Computed values

tetragonal Ca₃ScPt₄ in P4/mmm by PBEsol+SOC (remark: doubtful) => density of states within about 0.2 eV of the Fermi energy 0.501 states/eV per atom
PtRuCu2Al6 in P3m1 by vdW-DF-cx => density of states within about 0.2 eV of the Fermi energy 0.258 states/eV per atom
hexagonal Ti₂ZnN in P6₃/mmc, [0001]–[112̄0] shear strain: +1.12% by DFT-PBEsol => density of states within about 0.2 eV of the Fermi energy 0.537 states/eV per atom, energy relative to the unstrained structure 0.450 meV atom⁻¹, shear stress τ 0.994 GPa
UCuAs2 in P4/nmm, +1.5% biaxial strain in the (001) plane, other dimensions held by DFT-HSE06 => density of states within about 0.2 eV of the Fermi energy 0.268 states/eV per atom, spin polarisation in the vicinity of the Fermi level 37.26 %
hexagonal NiAg₃ in P6₃/mmc by WC => density of states within about 0.2 eV of the Fermi energy 0.537 states/eV per atom
orthorhombic Ca₃LaSe₄ in Cmmm, in the unit cell of Sr₃LaSe₄ by DFT-HSE06 => density of states within about 0.2 eV of the Fermi energy 0.260 states/eV per atom
trigonal Ag₂Ni in P3̄m1 by r2SCAN+rVV10 => density of states within about 0.2 eV of the Fermi energy 0.645 states/eV per atom, avg. Fermi velocity v_F 4.708 10⁵ m/s
tetragonal Cu₄Zn₅ in I4/mmm, under biaxial strain of +2% in the (001) plane by DFT-r2SCAN => density of states within about 0.2 eV of the Fermi energy 0.228 states/eV per atom, mean in-plane normal stress in the tension-positive convention 1.299 GPa
CaCuSb2 in P4/nmm by LAK => density of states within about 0.2 eV of the Fermi energy 0.421 states/eV per atom
PuIr2Si2 in P4/nmm, +0.75% uniaxial strain along [110] by DFT-r2SCAN (remark: not the ground state) => density of states within about 0.2 eV of the Fermi energy 0.731 states/eV per atom, spin polarisation in the vicinity of the Fermi level 33.81 %, highest spin magnetic moment among all atomic sites 4.833 μ_B, energy relative to the unstrained structure 0.600 meV atom⁻¹, uniaxial stress (+ tensile, − compressive) 1.431 GPa
hexagonal TaCo₅ in P6̄2m by MS-B86bl => density of states within about 0.2 eV of the Fermi energy 1.043 states/eV per atom, spin polarisation in the vicinity of the Fermi level -42.19 %, highest spin magnetic moment among all atomic sites 1.270 μ_B
Au4MnTe4 in I-42m by DFT-HSE06 => density of states within about 0.2 eV of the Fermi energy 0.358 states/eV per atom, spin polarisation in the vicinity of the Fermi level 18.43 %, highest spin magnetic moment among all atomic sites 4.534 μ_B
La2Ag3Pd in Pmm2, on the lattice of La2Ag3Ni by DFT-PBEsol => density of states within about 0.2 eV of the Fermi energy 0.727 states/eV per atom
tetragonal PbGe₃ in P4̄m2, in the unit cell of SnGe₃ by DFT-r2SCAN => density of states within about 0.2 eV of the Fermi energy 0.057 states/eV per atom
cubic Ba₂SrCoSe₆ in Fm3̄m by TM => density of states within about 0.2 eV of the Fermi energy 1.278 states/eV per atom, spin polarisation in the vicinity of the Fermi level -25.78 %, highest spin magnetic moment among all atomic sites 0.257 μ_B
orthorhombic Ta₃GeN in Cmcm by WC => density of states within about 0.2 eV of the Fermi energy 0.440 states/eV per atom
CeCoSi in P4/nmm, -0.75% uniaxial strain along [001] by r2SCAN+rVV10 => density of states within about 0.2 eV of the Fermi energy 1.035 states/eV per atom, spin polarisation in the vicinity of the Fermi level 79.44 %, highest spin magnetic moment among all atomic sites 0.659 μ_B
tetragonal Pt₄Cu₃ in I4/mmm, in the unit cell of Au₄Cu₃ by DFT-HSE06 (remark: doubtful: it relaxed to a cell whose proportions differ from the given one's by over 8%) => density of states within about 0.2 eV of the Fermi energy 0.537 states/eV per atom
Co2PtNi in Pmma by rMS-RPBEl => density of states within about 0.2 eV of the Fermi energy 0.816 states/eV per atom, spin polarisation in the vicinity of the Fermi level -53.52 %, highest spin magnetic moment among all atomic sites 1.913 μ_B
CaNiN in P4/mmm by WC => density of states within about 0.2 eV of the Fermi energy 0.488 states/eV per atom, avg. Fermi velocity v_F 4.663 10⁵ m/s
hexagonal UFe₃B₂ in P6/mmm, under biaxial strain of +3% in the (0001) plane by rSCAN => density of states within about 0.2 eV of the Fermi energy 0.606 states/eV per atom, energy relative to the unstrained structure 31.68 meV atom⁻¹, mean in-plane normal stress in the tension-positive convention 15.34 GPa
orthorhombic SrCaCu₂Al₆ in Amm2 by DFT-PBEsol => density of states within about 0.2 eV of the Fermi energy 0.370 states/eV per atom
tetragonal Fe₂Ir₄GaAl in P4/mmm by PBEsol+SOC => density of states within about 0.2 eV of the Fermi energy 0.720 states/eV per atom, highest spin magnetic moment among all atomic sites 3.081 μ_B, maximum on-site orbital magnetic moment (absolute value) 0.071 μ_B
tetragonal InSnBi in I4mm by PBEsol+D3 => density of states within about 0.2 eV of the Fermi energy 0.541 states/eV per atom, avg. Fermi velocity v_F 10.24 10⁵ m/s